Computed values

According to BEEF-vdW, tetragonal Ca₂Ru₄B₂SnSi₃ in I4mm (remark: doubtful: it includes the strain energy of another functional's geometry) has a mixing energy relative to CaRu₂BSi₂ and CaRu₂BSn₂ in the P4/mmm structure of 14.21 meV atom⁻¹.
At the optB88-vdW level, a (10-11)-oriented trigonal Ir₂Rh surface in P-3m1 (film thickness 11.0 Å) shows a N(E) within ~0.2 eV of E_F of 1.235 states/eV per atom.
At the DFT-r2SCAN level, a (100)-oriented monoclinic Ag₇Cu₂ surface in C2/m (film thickness 4.3 Å) (remark: doubtful) shows a N(E) within ~0.2 eV of E_F of 0.327 states/eV per atom.
At the DFT-HSE06 level, a (100)-oriented orthorhombic Mg₂HgZn₂Te₅ surface in Imm2 (film thickness 8.9 Å) shows a conduction band minimum below the vacuum level of 3.4 eV.
At the DFT-r2SCAN level, a (010)-oriented orthorhombic Co₆Al₅Ge surface in Cmmm (film thickness 12.0 Å) (remark: doubtful) shows an E_vac − E_F of 4.8 eV.
According to DFT-PBEsol, an Al_Ti center in AlB2-type TiB₂ in P6/mmm (substitution level 1/8) has a substitutional energy of 3.6 eV.
At the BEEF-vdW level, a (001)-oriented orthorhombic WGe₂ surface in Pnma (film thickness 17.1 Å) (remark: doubtful: it includes the strain energy of another functional's geometry) shows a surface energy of 2.4 J/m².
At the DFT-HSE06 level, an In_Co center in melilite-type Ca₂CoSi₂O₇ (substitution level 1/4) shows a calculated largest energy gap near the Fermi level of 2.393 eV, a calculated electronic gap between occupied and empty levels of 1.008 eV, a net spin magnetic moment per cell of 10 Bohr magnetons and a largest single-site spin moment (m_max) of 2.604 Bohr magnetons.
At the DFT-HSE06 level, a (110)-oriented tetragonal Ta₄Ru surface in I4/m (film thickness 15.3 Å) shows a N(E) within ~0.2 eV of E_F of 0.701 states/eV per atom.
According to HSEsol+SOC, a (110)-oriented tetragonal IrRh₂Pt surface in P4/mmm (film thickness 7.6 Å) has an E_vac − E_F of 5.5 eV.
At the DFT-PBEsol level, Mg substituting for In (next to 4 P) in In5Ga3P6Sb2 in Fmm2 (1 in 10) (remark: doubtful) shows a substitutional energy of -0.2 eV.
According to r2SCAN+SOC, a (110)-oriented tetragonal MoRu₂Al surface in P4/mmm (film thickness 6.3 Å) has a N(E) within ~0.2 eV of E_F of 0.829 states/eV per atom.
According to DFT-r2SCAN, a (101)-oriented film of TiHg (thickness of about 14 Å, with substitution of the outermost Hg by Cd) has a N(E) within ~0.2 eV of E_F of 0.644 states/eV per atom, a spin polarisation near the Fermi level of 26.72 % and a largest single-site spin moment (m_max) of 1.149 Bohr magnetons.
At the DFT-HSE06 level, a v_Zn× center (site 1 of 2) in tetragonal HfTiIr₄Zn₂ in P4/mmm (cell size N_atoms = 32) shows a N(E) within ~0.4 eV of E_F of 0.196 states/eV per atom.
At the DFT-PBEsol level, the (100) surface of VRhAs in Pnma (6.0 Å film) shows a calculated band gap of 0.0 eV.
According to DFT-PBEsol, HfZr2 in P6/mmm has an atomic volume of 22 A^3/atom.
According to BLYP, ULa2O6 in P-3m1 has an atomic volume of 15 A^3/atom.
According to DFT-PBEsol, a v_Mg× center in tetragonal MgTiZn₂ in P4/mmm (cell size N_atoms = 32) has a N(E) within ~0.4 eV of E_F of 0.600 states/eV per atom.
At the DFT-PBEsol level, a (010)-oriented monoclinic Mg₂Cd₃Se₂Te₃ surface in Cm (film thickness 6.7 Å) shows a conduction band minimum below the vacuum level of 3.7 eV.
According to DFT-PBEsol, a (010)-oriented monoclinic Ca₂CuGe₂ surface in C2/m (film thickness 4.3 Å) has a surface energy of 1.1 J/m².
According to PBEsol+DMFT, C11b Cr₂Al has a largest long-lived d-shell local moment in the paramagnetic state of 0.274 Bohr magnetons and a maximum equal-time d-shell moment of 1.951 Bohr magnetons.
At the vdW-DF level, a (110)-oriented tetragonal Rh₅Pd surface in P4/mmm (film thickness 5.7 Å) (remark: doubtful) shows a N(E) within ~0.2 eV of E_F of 1.704 states/eV per atom.
According to SCAN+rVV10, Fe2PtPdGaSi in P4mm has a magnetic moment of 0.8 μB/atom.
At the DFT-r2SCAN level, a neutral Li-on-Na antisite in NaLiH2S2 in C2 (24-atom cell, from the pure elements) shows a ΔE_f of 0.0 eV.
At the DFT-r2SCAN level, Sb substituting for Si (site 2 of 4) in Mo3Si4C7 in R3m (8.33% Sb) shows a cell parameter a of 3.120 angstrom, a c-axis lattice parameter of 57.79 angstrom, a mean distance between the dopant and its 4 nearest neighbours of 2.094 angstrom and an atomic volume change ΔΩ/Ω_0 of 2.059 %.
At the DFT (LDA) level, orthorhombic GaAlSe₃ in Cmc2₁ (remark: doubtful) shows an electron effective mass of 0.14 m₀.
According to DFT-r2SCAN, a neutral Ti-on-Ni antisite in Ti3MoNi2 in P4/mmm (24-atom cell, from the pure elements) has a ΔE_f of 1.2 eV.
At the DFT-PBEsol level, a (10-11)-oriented trigonal Mg₆Pt₂Ag surface in P-3m1 (film thickness 14.4 Å) shows a N(E) within ~0.2 eV of E_F of 0.419 states/eV per atom.
According to r2SCAN+rVV10, tetragonal Rb₂CrH₅ in P4/mmm (remark: not the ground state) has a largest single-site spin moment (m_max) of 2.351 Bohr magnetons.
At the rVV10 level, a nanosheet of monoclinic TaMoSe₄ in Cm (layer number N = 1) shows a conduction band minimum below the vacuum level of 5.3 eV.
At the DFT-r2SCAN level, a (110)-oriented tetragonal Mg₃AgCu₂ surface in P4/mmm (film thickness 8.8 Å) shows an average nearest-neighbor distance ⟨d_NN⟩ of 2.649 angstrom, a distance between the top and bottom atomic planes of the slab of 7.549 angstrom and a shortest interatomic distance d_min of 2.587 angstrom.
At the DFT-HSE06 level, a neutral As interstitial in La8As3PS4 in R-3m (32-atom cell, from the pure elements) (remark: doubtful: it includes the strain energy of another functional's geometry) shows a ΔE_f of 1.3 eV.